Computed values

crystal  symmetry  system  functional  remark  result
RbVO(PO4)  P212121  -  r²SCAN+U and HSE06  signs depend on the cell's orientation  piezoelectric constant e14 0.07 C/m2; piezoelectric constant e25 0.04 C/m2; piezoelectric constant e36 0.07 C/m2
CaLa2VO6  P21/c  -  r²SCAN+U and HSE06  -  high-frequency dielectric constant 4.49; ε_ionic 23.9; refr. index 2.12; birefringence 0.084; sub-bandgap reflectance 0.129; high-frequency polarizability α∞ 17.2 Å³ per formula unit
Si2TeSe3  Cm  -  r²SCAN + spin-orbit coupling  -  undoped electrical conductivity over relaxation time at 900 K 0.00064 ×10¹⁸ per Ω m s
NaGdGeO4  Pnma  at 600 K  r2SCAN  -  intragrain lattice thermal conductivity along a for a grain size of 100 nm 1.5 W/(m·K); κL ∥ b (within one 100 nm grain) 2.1 W/(m·K); intragranular κ_lat along the c axis (grain size 100 nm) 1.6 W/(m·K)